Computed values

Within r2SCAN+rVV10, HBr adsorbate on Si–CH3-functionalized α-cristobalite SiO2(101) (Si–CH3: 4.9 nm⁻²) (molecularly adsorbed at 0.61 per nm²) is found to have a min. d(H···O), H-bond with the adsorbed molecule's Br-H as the donor of 1.92 angstrom and a largest change in Br-H bond length on adsorption of 0.023 angstrom.